First-principles data

Mg2ScAg in P4mm | GGA-PBEsol | electronic density of states near the Fermi level (within about 0.2 eV) 0.596 states/eV per atom | Fermi velocity averaged over the Fermi surface 4.518 10⁵ m/s | modulus of rigidity (Hill average) 27.12 GPa | Young's modulus (Voigt–Reuss–Hill average) 69.98 GPa | elastic modulus C11 76.37 GPa | elastic modulus C12 50.62 GPa
Ca2Ga3Ge in Cm | BLYP | electronic density of states near the Fermi level (within about 0.2 eV) 0.378 states/eV per atom
Mn3Ir in Pm-3m | MN12-SX | electronic density of states near the Fermi level (within about 0.2 eV) 0.301 states/eV per atom | spin polarization around the Fermi energy -37.20 % | maximum local spin moment 4.217 μB [expt.: ordered moment 2.6 μB (L12 (AuCu3 type), for Mn)]
TaPd2 in Immm | DFT-LDA | electronic density of states near the Fermi level (within about 0.2 eV) 0.591 states/eV per atom | Fermi velocity averaged over the Fermi surface 5.110 10⁵ m/s
Ba2N2I in C2/c | PBEsol+D3(BJ) | electronic density of states near the Fermi level (within about 0.2 eV) 0.471 states/eV per atom
CrNi4 in I4/m | r²SCAN | electronic density of states near the Fermi level (within about 0.2 eV) 1.188 states/eV per atom
Zr3S4Te2 in P-3m1 | vdW-DF-cx | electronic density of states near the Fermi level (within about 0.2 eV) 0.256 states/eV per atom
AgAl7 in Cmmm | SG4 | electronic density of states near the Fermi level (within about 0.2 eV) 0.329 states/eV per atom